First-principles data

Br6 Cs2 Mg1 Ti1 in P3̄m1, #164; PET-OMat-S (machine-learned potential) (remark: doubtful: the cell and its end members may not have kept one structure); alloy formation enthalpy from the P63/mmc parent compounds CsTiBr₃ and CsMgBr₃ 16.66 meV atom⁻¹